Calculated properties

According to r2SCAN+U, Li₂MnP₂O₇ (P2₁/c, no. 14) has an electron band mass of 0.54 m_e.
At the r2SCAN+U level, CrHfTiO6 (P42nm) shows an electron band mass of 4.60 m_e.
According to DFT-r2SCAN, Eu₂(CN₂)Br₂ (C2/m, no. 12) has an electron band mass of 1.30 m_e.
According to DFT-r2SCAN, Ca₂RuP₄ (P2₁/c, no. 14) has an electron band mass of 0.37 m_e.
At the r2SCAN+U level, Li2GaMoF8 (Cmmm) shows an electron band mass of 1.10 m_e.
At the DFT-r2SCAN level, Bi₂O₂S (C2/c, no. 15) shows an electron band mass of 0.54 m_e.
At the DFT-r2SCAN level, Na₆PoO₆ (R3̄, no. 148) shows an electron band mass of 0.49 m_e.
According to r2SCAN+rVV10, Ba₂Mg₂Bi₃ (C2/m, no. 12) has an electron band mass of 0.30 m_e.
According to r2SCAN+U+rVV10, CsRbFe2Br8 (P-1) has an electron band mass of 33.00 m_e.
According to r2SCAN+rVV10, Cs₂SnOS₂ (C2/m, no. 12) has an electron band mass of 0.47 m_e.
According to r2SCAN+rVV10, BaIn₂Se₂S₂ (Cccm, no. 66) has an electron band mass of 0.30 m_e.
At the DFT-r2SCAN level, K₃SmGa₃B₁₂S₁₂I (P6₃22, no. 182) shows an electron band mass of 1.00 m_e.
At the r2SCAN+U level, mullite-type Bi₂Fe₂Ga₂O₉ shows an electron band mass of 4.80 m_e.
According to DFT-r2SCAN, Be(OH)₂ (P2₁2₁2₁, no. 19) has an electron band mass of 0.54 m_e.
According to r2SCAN+rVV10, CsAlPo₂ (C2/c, no. 15) has an electron band mass of 0.64 m_e.
According to r2SCAN+rVV10, Sr3In2O5Br2 (I4/mmm) has an electron band mass of 0.33 m_e.